| crystal | symmetry | method | remark | energy of mixing from Ba2VO4 and Pb2VO4 in the I4/mmm structure [meV/atom] |
|---|---|---|---|---|
| BaPb₃V₂O₈ | Amm2 | r2SCAN meta-GGA | doubtful: the cell and its end members may not have kept one structure | -5.062 |